DFT results

Mg at the Σ3 symmetric tilt boundary with (112) boundary plane and [1-10] tilt axis in fcc Rh (Rh-site substitution, d = 1.4 Å from the GB plane, GB area per solute 0.71 nm²) was studied in r2SCAN (remark: this method missed its lab check), where its segregation energy from a substitutional site in bulk Rh (negative if bound) equals 0.02 eV.